Formula; Symmetry; Case; Method; Remark; Result
Ta2NbVN4; Pmm2; neutral Nb-on-V antisite, 32-atom cell, from the pure elements; DFT-HSE06; doubtful: it includes the strain energy of another functional's geometry; defect formation enthalpy ΔHf -0.34 eV
Cs2PdHgBr6; I4/mmm; -; DFT-r2SCAN; -; "unit cell dimension a 7.906 Å; length of lattice vector c 11.14 Å"
Hf2TiMoN2; Amm2; point defect S_N (next to 4 Hf, 1 Mo and 1 Ti), 1 of 8 replaced; rev-vdW-DF2; -; electronic density of states near the Fermi level (within about 0.4 eV) 0.606 states/eV per atom
NiAuAgIn2; P3m1; neutral point defect Ag_i, periodic cell with 30 atoms; r2SCAN+SOC; -; electronic density of states near the Fermi level (within about 0.4 eV) 0.474 states/eV per atom
PtAu3; Pmmm; -; DFT-r2SCAN; -; "unit cell dimension a 2.905 Å; lattice parameter b 3.979 Å; length of lattice vector c 5.848 Å; density 19.30 g/cm³; average nearest-neighbour interatomic distance 2.857 Å; shortest nearest-neighbor distance 2.849 Å"
Sr2NiGe; R3m; (11-20) surface, 4.2 Å slab; DFT-PBEsol; -; surface energy γ 0.72 J m⁻²
Ga4TeSe3; Pmn21; neutral point defect V_Se (site 1 of 3), relative to the pure elements, supercell of 32 atoms; TM; doubtful: it includes the strain energy of another functional's geometry; defect formation enthalpy ΔHf 3.19 eV
CsC; Pnma; (010) surface, 9.8 Å slab; r2SCAN+SOC; doubtful: it includes the strain energy of another functional's geometry; surface energy γ 0.22 J m⁻²
Mg3Al13; Amm2; -; r2SCAN+rVV10; -; electronic density of states near the Fermi level (within about 0.4 eV) 0.324 states/eV per atom
Na3ScF6; P21/c; (001) surface, 4.1 Å slab; DFT-HSE06; -; valence band maximum below the vacuum level 8.68 eV
Sr2TiO3F2; P4/nmm; (100) surface, 9.4 Å slab; DFT-HSE06; -; electron affinity χ 2.01 eV
BaLaTe2; P63/mmc; neutral point defect V_Ba, relative to the pure elements, supercell of 32 atoms; DFT-r2SCAN; -; defect formation enthalpy ΔHf 1.93 eV